Calculated properties

SnSb7 (Pm) by r2SCAN+rVV10 → C11 90.1 GPa, C12 19.6 GPa, C13 18.3 GPa, C22 90.2 GPa, C23 34.1 GPa, C33 52.1 GPa
Hg₂KCsSb₂ (P3̄m1) by r2SCAN+rVV10 → Sb 5s electron count per atom (filled states) 1.8, EF-referenced center of mass of the occupied Sb 5s partial DOS -9.03 eV, Sb 5p electron count per atom (filled states) 4.4, EF-referenced center of mass of the occupied Sb 5p partial DOS -1.92 eV
Zr3TiPd2 (P4mm) by r2SCAN → Zr 4d PDOS at EF (states/eV/Zr atom) 0.69, Ti 3d PDOS at EF (states/eV/Ti atom) 0.82, Pd 4d PDOS at EF (states/eV/Pd atom) 0.25
AlAg₂PdSc₄ (R3̄m) by r2SCAN → C11 147 GPa, C12 77.1 GPa, C13 56.4 GPa, C33 170 GPa, C44 34.9 GPa, C14 -13.5 GPa
La2YAl2 (P4/mbm) by r2SCAN → volume-normalised absorption cross-section of a small spherical particle in water over 400–700 nm 24 μm²/μm³, volume-normalised absorption cross-section of a small spherical particle in water over 700–1350 nm 6.4 μm²/μm³
TiSc (Amm2) by r2SCAN → E_form 0.08 eV atom⁻¹
Sc5SeS4 (Immm) by r2SCAN → ħω_p (intraband, unscreened) 5.88 eV, smallest principal value of unscreened ħω_p 5.47 eV, lowest plasmon frequency 2.75 eV, transparency window width above the plasmon energy 0.72 eV, −ε1/ε2 at 633 nm 2.3, total solar absorptance of an opaque surface 28 %
AgPd₂Sc₄ (R3̄m) by r2SCAN → modulus of elasticity in shear 24.7 GPa, E-modulus 67.8 GPa, negative ratio of transverse to axial strain 0.37, ρ 5.87 g/cc, bulk modulus B 88.8 GPa, universal anisotropy index A^U 1.0
CoIr₂Si (Cmcm) by r2SCAN → net magnetization 0.58 Bohr magnetons per atom
ZnMgCa₃ (Cmcm) by r2SCAN → wavelength at the reflectance minimum 490 nm, minimum reflectance of the dip 42 %
Y₆TeS₁₂ (R3̄) by r2SCAN → absorptive part of the interband relative permittivity at 0.5 eV 3.1, absorptive part of the interband relative permittivity at 0.75 eV 2.9, absorptive part of the interband relative permittivity at 1 eV 5.3, absorptive part of the interband relative permittivity at 1.25 eV 8.0, absorptive part of the interband relative permittivity at 1.5 eV 6.8, absorptive part of the interband relative permittivity at 2 eV 2.5
Cu₆LaSr₂ (P6/mmm) by r2SCAN → incompressibility 57 GPa
NiPt3B (R-3m) by r2SCAN → mean Bader charge on nickel atoms 0.50 e, mean Bader charge on platinum atoms -0.34 e, mean Bader charge on boron atoms 0.53 e
CaPd2Al3 (P6/mmm) by r2SCAN → spectral width of the hyperbolic regime 0.00 eV, average interband dielectric loss factor ε″ over the 800–2500 nm band 48
La2SiO4(CO3) (P-1) by r2SCAN shifted to the HSE06 gap → E_onset (direct absorption, α = 1/μm) 6.65 eV, calculated onset–gap separation (E_onset − E_gap) 0.34 eV, E_onset (direct absorption, α = 10/μm) 7.02 eV, 589 nm absorption coefficient due to k-conserving transitions 0.00 per μm, ideal solar cell efficiency for a 0.5 μm thick absorber with direct absorption only 0.0 %
In5SnBi (P4/mmm) by r2SCAN → CIE 1976 lightness 93, a* value -1, color parameter b* 2, chroma in the CIE L*a*b* colour space 2
Bi₂Sn₂KRb (P3m1) by r2SCAN+rVV10 → magnitude of CQ(K) 0.759 MHz, highest K NQR frequency 0.379 MHz
CuK₅PoO₂ (P4/mmm) by r2SCAN+rVV10 → Vzz(O) 5.47 ×10²¹ V/m², EFG asymmetry parameter η at the O site 0.00, magnitude of CQ(O) 3.39 MHz, highest O NQR frequency 1.02 MHz
ZrCu₂Se₂S (C2/m) by r2SCAN → magnitude of CQ(S) 12.1 MHz, highest S NQR frequency 6.12 MHz
ZnSb₂O₃Cl₂ (Pnma) by r2SCAN+rVV10 → average electron effective mass 1.30 mₑ
sodium chromium diphosphate (NaCrP₂O₇) (P2₁/c) by r2SCAN+U → bulk modulus divided by modulus of rigidity 1.56, longitudinal sound velocity 7.05 km/s, transverse sound velocity 4.15 km/s, average speed of sound 4.60 km/s, characteristic Debye temperature Θ 608 K, theoretical minimum κL 1.7 W/mK
Cm₃Re₂O₁₀ (C2/m) by r2SCAN → DOS effective mass md* of the conduction band 6.7 mₑ, conduction-band effective DOS at 300 K 4.3e+20 per cm³, gap to the next-higher conduction band in the same spin channel 0.30 eV, effective mass of holes 2.4 mₑ, hole density-of-states effective mass 4.3 mₑ, Nv at 300 K 2.3e+20 per cm³
PtPd₃Ca₄ (P4/mmm) by r2SCAN → volume-normalised absorption cross-section of a small spherical particle in water over 400–700 nm 36 μm²/μm³, volume-normalised absorption cross-section of a small spherical particle in water over 700–1350 nm 3.6 μm²/μm³
YB (R3̄m) by r2SCAN+rVV10 → spectral width of the hyperbolic regime 0.00 eV, average interband dielectric loss factor ε″ over the 800–2500 nm band 18
AgSrBr₂Cl (P2₁/m) by r2SCAN+rVV10 → E_form -1.72 eV atom⁻¹
MnBa₂F₆ (P3̄m1) by r2SCAN+U → average electron effective mass 0.55 mₑ
CdAgNa₂Br₆ (P1) by r2SCAN+rVV10 → electron effective mass along a direction 13° from [111̄] 3.9 mₑ, electron effective mass along a direction 11° from [11̄1] 9.2 mₑ
Sr₂TlNaCl₆ (R3) by r2SCAN with spin–orbit coupling → r2SCAN band gap with spin-orbit coupling 4.47 eV
C₂₀H₁₈Cl₄N₈Pd₂ (P1̄) by HSE06 → calculated Eg^dir 3.96 eV, calculated Eg (with SOC) 3.86 eV
beta-cerium disulfide by HSE06 → calculated VBM–CBM gap 1.05 eV
NiTl₃Na₃Br₈ (R3̄m) by r2SCAN+U+rVV10 → closest Ni–Br contact distance 2.62 angstrom, closest Na–Br contact distance 2.92 angstrom, closest Tl–Br contact distance 3.27 angstrom
FeHPO₄ (Pnma), 57Fe Mössbauer spectroscopy by r2SCAN → Fe isomer shift δ (vs. α-Fe) 1.08 mm/s, quadrupolar splitting for Fe 1.21 mm/s, Vzz(Fe) 6.94 ×10²¹ V/m², EFG asymmetry parameter η at the Fe site 0.55, spin magnetization integrated over the Fe atomic sphere 3.28 μ_B